Calculated properties

Task: estimate the PBE result for WGe₂ (space group I4/mmm).
Answer: atomic volume 15 Å³ per atom

Q: What does WC give for Hf2ZrCB2 (space group P3m1)?
A: The mean density of states in a window of roughly ±0.4 eV centred on E_F is 0.410 states/eV per atom.